DFT results

HSE06+D3(BJ) predicts that a Bi_Te center in VTeSe₄ (#12) (1/6 substitution) has a cell spin magnetic moment of 6.538 Bohr magnetons and a maximum local spin moment of 1.708 Bohr magnetons.

revTPSS gives a Vac_Mn⁰ center in MnHfO₄ (#13) (24-atom supercell) (remark: not the ground state; doubtful) a cell spin magnetic moment of 5 Bohr magnetons and a maximum local spin moment of 2.479 Bohr magnetons.

mTASK gives a Ge_O center in CaO (1/27 substitution) a cell spin magnetic moment of 2 Bohr magnetons and a maximum local spin moment of 0.803 Bohr magnetons.

PBEsol predicts that a substitutional vanadium impurity at the Zr site (site 2 of 2) in Zr₃Mg₂O₈ (#12) (1/6 substitution) has a cell spin magnetic moment of 1 Bohr magnetons and a maximum local spin moment of 0.780 Bohr magnetons.

SCAN predicts that a substitutional vanadium impurity at the Al site in Rh2O3(II)-type Al₂O₃ (12.5% V doping) has a cell spin magnetic moment of 2 Bohr magnetons and a maximum local spin moment of 1.841 Bohr magnetons.

r²SCAN gives Au substituting for Ti in anatase TiO2 (I41/amd) (1 in 10) a cell spin magnetic moment of 1 Bohr magnetons and a maximum local spin moment of 0.396 Bohr magnetons.

r²SCAN gives F substituting for O (site 1 of 3) in Ca2AlTaO6 (P21/c) (1 in 24) a cell spin magnetic moment of 1 Bohr magnetons and a maximum local spin moment of 0.395 Bohr magnetons.

optPBE-vdW gives a neutral Ba interstitial in Ba3VO5 (I4/mcm) (36-atom cell) a cell spin magnetic moment of 5.998 Bohr magnetons and a maximum local spin moment of 1.505 Bohr magnetons.

HSE06 gives a neutral O vacancy (next to 1 Li and 1 Ru) in LiBa4Ru3O12 (Im-3m) (40-atom cell) (remark: not the ground state; doubtful: the cells may be in different spin or electronic states, so their differences needn't come from the stated change) a cell spin magnetic moment of 4.002 Bohr magnetons and a maximum local spin moment of 1.901 Bohr magnetons.

PBEsol predicts that a C_O center (5-fold site) in SnCa₂O₄ (#55) (1/32 substitution) has a cell spin magnetic moment of 2 Bohr magnetons and a maximum local spin moment of 1.155 Bohr magnetons.

r2SCAN+rVV10 predicts that a Mo_Sn center in 4H-SnS₂ (1/8 substitution) has a cell spin magnetic moment of 2 Bohr magnetons and a maximum local spin moment of 1.363 Bohr magnetons.

PBEsol gives Mg substituting for Zn in CrRu2Zn (P4/mmm) (12.5% Mg) (remark: doubtful) a cell spin magnetic moment of 2.756 Bohr magnetons.

PBEsol predicts that a Sn_As center in Sr₃As₂ (#12) (1/14 substitution) (remark: doubtful: the cell isn't fully relaxed) has a cell spin magnetic moment of 0.749 Bohr magnetons and a maximum local spin moment of 0.097 Bohr magnetons.

r2SCAN+D3(BJ)-ATM gives a Ga_Zn center in ZnRb₂AsH (#11) (1/6 substitution) a cell spin magnetic moment of 1 Bohr magnetons and a maximum local spin moment of 0.045 Bohr magnetons.

r²SCAN gives a Sb_In⁰ center (site 4 of 4) in Ga₃In₄As₆Sb (#160) (42-atom supercell) (remark: doubtful) a cell spin magnetic moment of 0.250 Bohr magnetons and a maximum local spin moment of 0.058 Bohr magnetons.

r2SCAN+D3(BJ) gives a F_O center in MoOCl₄ (#79) (1/4 substitution) a cell spin magnetic moment of 1 Bohr magnetons and a maximum local spin moment of 0.351 Bohr magnetons.

MVS gives a neutral N vacancy in VNCl4 (P-1) (36-atom cell) a cell spin magnetic moment of 0.959 Bohr magnetons and a maximum local spin moment of 1.020 Bohr magnetons.

PBEsol gives a Vac_Ru⁰ center (next to 2 Co and 10 Ru) in CoRu₅ (#155) (24-atom supercell) (remark: doubtful) a cell spin magnetic moment of 1.216 Bohr magnetons and a maximum local spin moment of 0.462 Bohr magnetons.

PBEsol gives a neutral F interstitial in VTaO4 (C2/m) (36-atom cell) (remark: doubtful: it relaxed to a cell whose proportions differ from the given one's by over 8%) a cell spin magnetic moment of 11 Bohr magnetons and a maximum local spin moment of 1.409 Bohr magnetons.

LDA predicts that Ni substituting for Co in Co3CuS8 (R-3) (1 in 6) (remark: doubtful) has a cell spin magnetic moment of 0.002 Bohr magnetons.

r2SCAN+D3(BJ)-ATM gives a neutral Sc vacancy (site 1 of 2) in La3ScO6 (R-3) (40-atom cell) a cell spin magnetic moment of 3 Bohr magnetons and a maximum local spin moment of 0.253 Bohr magnetons.

PBEsol gives a Scᵢ⁰ center in SnScF₅ (#15) (28-atom supercell) a cell spin magnetic moment of 1 Bohr magnetons and a maximum local spin moment of 0.165 Bohr magnetons.

r2SCAN+rVV10 predicts that a neutral O vacancy in BaOsCoO6 (P312) (27-atom cell) (remark: doubtful) has a cell spin magnetic moment of 1 Bohr magnetons and a maximum local spin moment of 1.053 Bohr magnetons.

HSE06 gives a Vac_Ga⁰ center in GaIn₂P₃ (#115) (24-atom supercell) (remark: doubtful) a cell spin magnetic moment of 0.250 Bohr magnetons and a maximum local spin moment of 0.124 Bohr magnetons.

LDA gives a Vac_In⁰ center in InSc₂N₃ (#47) (24-atom supercell) (remark: doubtful: the moment doesn't fit the electron count, so bands are partly filled on this k-mesh) a cell spin magnetic moment of 1.817 Bohr magnetons and a maximum local spin moment of 0.242 Bohr magnetons.

AM05 predicts that N substituting for O (site 7 of 8) in Hf2ZrTiO8 (Pm) (12.5% N) has a cell spin magnetic moment of 1 Bohr magnetons and a maximum local spin moment of 0.472 Bohr magnetons.

HSE06 gives a Va_Hf⁰ center (site 2 of 2) in VTiHf₂O₈ (#47) (36-atom supercell) a cell spin magnetic moment of 1 Bohr magnetons and a maximum local spin moment of 0.500 Bohr magnetons.

LDA+U gives a C_N center in MnN₄H₈Cl₂ (#12) (1/12 substitution) a cell spin magnetic moment of 14 Bohr magnetons and a maximum local spin moment of 4.590 Bohr magnetons.

PBEsol gives an In_Sn center in SnAl₂ZnN₄ (#6) (1/4 substitution) (remark: doubtful) a cell spin magnetic moment of 0.348 Bohr magnetons and a maximum local spin moment of 0.079 Bohr magnetons.

TPSS gives As substituting for O in double perovskite Sr2AlTaO6 (Fm-3m) (1 in 24) a cell spin magnetic moment of 1 Bohr magnetons and a maximum local spin moment of 0.324 Bohr magnetons.

PBEsol gives a Vac_Mg⁰ center (site 1 of 3) in Zn₃Cd₂Mg₃O₈ (#8) (32-atom supercell) a cell spin magnetic moment of 1.995 Bohr magnetons and a maximum local spin moment of 0.337 Bohr magnetons.

r²SCAN gives Ti substituting for In in In2Si2O7 (C2/m) (1 in 8) a cell spin magnetic moment of 1 Bohr magnetons and a maximum local spin moment of 0.763 Bohr magnetons.